Simulation summary

beta-Ga2O3, Sb incorporated on the Ga sublattice, charge +1, spin 1/2, on the Ga site with 6 O at a mean 2.00 Å, about Cs symmetry, nucleus: Ga with 4 O at 1.82 to 1.86 Å, 3.37 Å from the atom with the most spin, mean of 2 alike / hybrid DFT (HSE06) (remark: this charge is never the stable one; the isotropic part lacks core polarization) / ⁶⁹Ga principal hyperfine coupling constant (smallest in magnitude) 35.2 MHz / intermediate-magnitude principal value of the ⁶⁹Ga hyperfine tensor 35.6 MHz / principal value of A(⁶⁹Ga) with the greatest magnitude 41.1 MHz
clean (111) surface of platinum, Cl atom (bonded to 3 Pt of the surface) of the adsorbed product of the step TaCl5 → TaCl4* + Cl*, adsorbed at a surface density of 0.94 × 10¹⁴ per cm² / RPBE ΔSCF on r²SCAN+rVV10 geometries (remark: not checked against measurements; the program warned about the relaxation's electronic state; the product may have lower forms) / ΔEB(Cl 2p3/2) + Φ(adsorbate-free surface), relative to the average over 5 Cl bonded to Ta in gaseous TaCl5 -1.84 eV
unsupported 6-cation-layer (001) slab cleaved from ferroelectric o-Hf0.5Zr0.5O2 (Pca21), polar along c, Hf and Zr alternating plane by plane, 1×2 supercell, 2 OH⁻ added to the positive end and 2 H⁺ added to the negative end of the polarization, 2 In replacing Hf and 1 missing O per 53 Å² cell, dopants placed in the outermost cation layer at the negative end / one-shot HSE06 on r²SCAN+rVV10 orbitals and geometries (remark: the same calculation in r2SCAN+rVV10 missed its lab check; includes a lasting rearrangement of the host; includes a rearrangement of a face with the dopants in the middle) / segregation energy of In from the film's middle, negative if favorable -0.370 eV per In
rutile TiO2 [P42/mnm], F on O's site, net spin 0 μB at charge +1 and 1 μB at charge 0 / HISS + one-dimensional multiphonon theory with HSE06 coupling (remark: depends on the cell's size; from an extrapolated curve; other routes probably dominate; such values missed their lab check badly, and real capture can be far faster) / direct MPE electron capture cross section at 300 K (initial charge +1) 4.3e-16 cm²
clean (110) surface of molybdenum, Cl atom (bonded to 3 Mo of the surface; one of 3 alike) of reacted NbCl5 (split into Cl2Nb (on Mo) and 3 × Cl (on Mo)), adsorbed at a surface density of 0.89 × 10¹⁴ per cm² / RPBE ΔSCF on r²SCAN+rVV10 geometries (remark: not checked against measurements; other products may be lower) / ΔEB(Cl 2p3/2) + Φ(adsorbate-free surface), relative to the average over 5 Cl bonded to Nb in gaseous NbCl5 -1.85 eV
a single Re adatom on monolayer WS2, unreacted with the surface / HSE06+D3(BJ)//r²SCAN+rVV10 (remark: the same calculation in r2SCAN+rVV10 missed its lab check; the intact adatom is only metastable) / −E_ads, relative to the free atom (positive for stable adsorption) 1.08 eV
AlAs, C incorporated on the As sublattice, charge -1, Td symmetry, local vibrational mode: the 2nd highest of 4, mostly of atoms other than the defect's C, 3-fold degenerate, in a phonon gap / PBEsol at r²SCAN's lattice (remark: its lab check passed, but had no case like this) / harmonic wavenumber for a supercell of 64 lattice sites with single-k-point sampling 305 cm⁻¹
clean (100)-oriented TiN surface, surface N atom (bonded to 5 Ti, and to Ta of the adsorbate; 0.1 Å above the adsorbate-free surface's top heavy atom) beside the adsorbed product of the step Ta(NtBu)(NEt2)3 → Ta(NtBu)(NEt2)2* + NEt2*, adsorbed at a surface density of 0.86 × 10¹⁴ per cm² / PBEsol ΔSCF on r²SCAN+rVV10 geometries (remark: its lab check passed, but had no case like this; the product may have lower forms) / EB(N 1s) (EF = 0, calibrated to one experimental line) 397.94 eV / N 1s CLS relative to the substrate component 0.51 eV
α-quartz SiO2(10-10) with 7.6 vicinal silanols per nm², band of the bend of OH bonded to Si (the lower in wavenumber of 2 such; one mode per cell) at the reacting site after the step O-H* + HfCl4 → O-HfCl3* + HCl, 1.3 nm² cell / DFT (PBEsol) (remark: such values missed their lab check in r2SCAN+rVV10; the product may have lower forms) / ν̃_harm 1055 cm⁻¹
amorphous In-Zn oxide (In:Zn = 1:2), O atom (bonded to 2 In and 2 Zn; 3.51 Å from the defect) at an O vacancy (charge 0; the missing O was bonded to 1 In and 3 Zn; nearest metals Zn at 1.6 Å, In at 1.6 Å, Zn at 2.2 Å, Zn at 2.8 Å and In at 3.3 Å) / DFT (r2SCAN) (remark: such values missed their lab check; a learned potential made the glass; it may ionize in a larger cell) / ¹⁷O QCC (C_Q) -2.85 MHz / asymmetry parameter η of the electric field gradient tensor 0.42
H-passivated InN(000-1), reaction H(g) + H* → H2(g) (abstraction by a radical) at a surface N atom, 3/4 ML H, 1.30 nm² supercell / HSE06-D3(BJ)//r²SCAN+rVV10 (remark: r2SCAN+rVV10 missed its lab check on barriers; a lower path may exist) / activation energy with respect to the adsorbed reactant 0.36 eV / ΔE‡ measured from the infinitely separated reactants 0.35 eV / reverse activation energy from the adsorbed products 0.18 eV / overall barrier height, largest energy difference between any state and a later, higher one, counting desorption 0.36 eV
amorphous In-Ga-Zn oxide (In:Ga:Zn = 1:3:6), O atom (bonded to 2 Ga and 1 Zn; 2.66 Å from the defect) at interstitial H (charge -1; as a hydroxyl; nearest metals Ga at 2.5 Å, Zn at 2.7 Å, Ga at 2.8 Å, Zn at 2.9 Å and In at 2.9 Å) / DFT (r2SCAN) (remark: not checked against measurements; a learned potential made the glass; metals trap two of the electrons, and in HSE06 such forms are almost never as stable as charge +1; includes a lasting rearrangement of the glass; without the cell's charged background, about 0.2 eV higher per unit of positive charge; with the core hole its sign may differ) / initial-state contribution to the O 1s binding energy shift from the average over O atoms in the defect-free film 0.11 eV / O 1s BE shift (initial state only, same atom, defective minus pristine) 0.37 eV
non-crystalline Ga-Zn oxide of metal composition Ga:Zn = 1:2, Ga atom (bonded to 4 O at 1.84 to 1.89 Å), quenched, defect-free, sample ID 6 / DFT (r2SCAN) (remark: such values missed their lab check; a learned potential made the glass) / gallium-71 quadrupolar coupling C_Q 17.0 MHz / asymmetry parameter η of the electric field gradient tensor 0.24
bare amorphous InGaZnO4, reaction ZnEt2 → ZnEt* + Et* (dissociative adsorption), 1.16 nm² cell / r²SCAN+rVV10 (remark: one patch of a glass that a learned potential made; charges from the smooth valence density) / adsorbed-product Bader charge summed over the atoms from the gas 0.33 e
bare Co(0001), ordered monolayer of the alcohol C12H26O (R-OH → RO* + ½ H2, R = dodecyl), 3.81 molecules per nm², 1 per cell / BEEF-vdW on rev-vdW-DF2 geometries (remark: not checked against measurements; uncertain by about 0.2 μB) / m_spin(coated FM slab) − m_spin(uncoated FM slab) 0.0 μB per molecule
tetragonal (P42/nmc) Hf0.5Zr0.5O2 with Be on 3.12% of the cation sites and compensating vacancies on 1.56% of the O sites, clamped to the polar phase's (001) plane at 0% biaxial strain, in its own lowest orientation, one quasi-random Zr16Hf15BeO63 cell / DFT (r2SCAN) (remark: the same calculation in r2SCAN+rVV10 missed its lab check; the tetragonal cell is distorted, and is tetragonal only on average) / energy above the polar Pca2_1 film 22.2 meV per formula unit